Calculated properties

| Crystal | Case | Theory | Remark | Result |
|---|---|---|---|---|
| adsorbate-free CoSi2(111) cut to expose an intact Si-Co-Si sandwich layer | Cl atom (in Cl2OW; bonded to W) of reacted WOCl4 (split into Cl2OW (on Co and Si), Cl (on Si) and Cl (on Co and Si)), coverage 0.91 per nm² | RPBE ΔSCF on r2SCAN+rVV10 geometries | its lab check passed, but had no case like this; other products may be lower | Cl 2p3/2 core-level binding energy (CLBE, Fermi-level reference, aligned to one measured peak) 197.98 eV |
| bare Ta(110) | Cl atom (in Cl4Ta; bonded to Ta, and to Ta of the surface; one of 2 alike) of the adsorbed product of the step TaCl5 → TaCl4* + Cl*, coverage 0.81 per nm² | RPBE ΔSCF on r2SCAN+rVV10 geometries | its lab check passed, but had no case like this; the product may have lower forms | Cl 2p3/2 core-level binding energy (CLBE, Fermi-level reference, aligned to one measured peak) 199.22 eV |
| hydroxyl-terminated bixbyite Y2O3(111) with 3.1 bridging OH groups per square nanometer | Cl atom (bonded to 2 Y of the surface) of reacted MoO2Cl2 (split into ClMoO2 (on O and Y) and Cl (on Y)), coverage 0.52 per nm² | PBEsol ΔSCF on r2SCAN+rVV10 geometries | its lab check passed, but had no case like this; other products may be lower | Cl 2p3/2 core-level binding energy (CLBE, from the surface's pre-adsorption vacuum level, aligned to one measured peak) 201.91 eV |
| uncovered, distorted (100) face of TaN in its cubic phase | Cl atom (bonded to B, and to Ta of the surface; one of 2 alike) of intact adsorbed BCl3, coverage 0.65 per nm² | RPBE ΔSCF on r2SCAN+rVV10 geometries | its lab check passed, but had no case like this; the thin slab distorts; the surface is metastable, as it has a lower form; the slab is probably too thin, so it may be 0.4 eV off; a bond of the surface opens | Cl 2p3/2 core-level binding energy (CLBE, Fermi-level reference, aligned to one measured peak) 200.39 eV |